r²SCAN+rVV10 predicts that the reaction B-C + CH3OH → B-OCH3 + H-C of one molecule with one B-C bond in amorphous SiBCN with 8 at.% H (Si28B24N54C8H10 model) (at one 1.65 Å bond picked for a low transition state, with the attacked B bonded to 2 N and 1 C, and the leaving C to 3 B and 1 Si at angles of 103°, 113° and 117° to the bond, before the molecule comes) (remark: the glass is a bond-switching model) has a Bader charge of the attacked B of 2.12 e and a Bader charge of the leaving C of -2.61 e.